[optB88-vdW] TiMoSe2Te2 (P3m1, No. 156), neutral antisite tellurium on the selenium sublattice (next to 3 Mo), 24-atom cell: density of states within about 0.4 eV of the Fermi level = 0.388 states/eV per atom
[AM05] Ge3Si2C (P3m1), Sb substituting for Si (next to 4 Ge), 1 in 8: density of states within about 0.4 eV of the Fermi level = 0.157 states/eV per atom
[LAK] WTi2Si6 (C222, No. 21): density of states within about 0.4 eV of the Fermi level = 0.270 states/eV per atom
[PBEsol] Cu6PtPd (Fm-3m, No. 225): density of states within about 0.4 eV of the Fermi level = 0.373 states/eV per atom
[PBE] rock salt ZnTe (remark: doubtful): density of states within about 0.4 eV of the Fermi level = 0.423 states/eV per atom
[PBEsol] FeLiO2 (I4_1/amd, No. 141), manganese on the iron site, 1 in 8: density of states within about 0.4 eV of the Fermi level = 0.528 states/eV per atom, spin polarisation near the Fermi level = -45.78 %, net spin moment of the cell = 25.47 μB, largest spin moment on one atom = 3.512 μB
[PBE] Li2PdPt2SN8 (C2/m): density of states within about 0.4 eV of the Fermi level = 0.572 states/eV per atom, energy of mixing from Li2Pd3SN8 and Li2Pt3SN8 in the R-3m structure = -6.283 meV/atom
[r2SCAN] GaCr2AuO4 (C2/m, No. 12), rhodium on the chromium site, under -1% of biaxial strain in the (001) plane (on the ordered crystal's own axes), 12.5% Rh (remark: not the ground state): density of states within about 0.4 eV of the Fermi level = 0.122 states/eV per atom, spin polarisation near the Fermi level = 16.74 %, net spin moment of the cell = 20.5 μB, largest spin moment on one atom = 2.361 μB
[r2SCAN] Mg3Al4 (C2/m), Zn substituting for Al (next to 6 Al and 6 Mg), 8.33% Zn (remark: doubtful: the cells may differ in a second way, such as a distortion that only some of them made, so their differences needn't come from the stated change): density of states within about 0.4 eV of the Fermi level = 0.369 states/eV per atom
[PBE] WGeSi (Cmcm, No. 63): density of states within about 0.4 eV of the Fermi level = 0.200 states/eV per atom
[r2SCAN] Pt2GeSi (Pm), Sb substituting for Ge (site 3 of 4), 25% Sb: density of states within about 0.4 eV of the Fermi level = 0.279 states/eV per atom
[r2SCAN+D3(BJ)] TaHfSe3Te (Pm, No. 6): density of states within about 0.4 eV of the Fermi level = 0.398 states/eV per atom
[PW91] NbTa2HfC4 (P-1, No. 2): density of states within about 0.4 eV of the Fermi level = 0.312 states/eV per atom
[r2SCAN] Ti3C2F (P-4m2, No. 115), nitrogen on the carbon site, 12.5% N: density of states within about 0.4 eV of the Fermi level = 0.644 states/eV per atom
[LDA] PdPtGeSi (Pm, No. 6): density of states within about 0.4 eV of the Fermi level = 0.265 states/eV per atom
[PBEsol] Sc5Lu3Te (P-62m, No. 189): density of states within about 0.4 eV of the Fermi level = 1.215 states/eV per atom